{"compound": "In2Se3", "space_group": "Cc", "system": "(010) surface, ending in In over Se", "method": "r2SCAN+rVV10", "filled surface states above valence top [eV]": 0.10, "tensile surface stress averaged over directions [N/m]": 0.0}
{"compound": "Cu6SnWS8", "space_group": "F-43m", "system": "W on Sn's site, in the growth that favours it most", "method": "r2SCAN with HSE06 band edges", "remark": "further charges may be stable", "formation energy with Fermi level in mid gap [eV]": 1.09}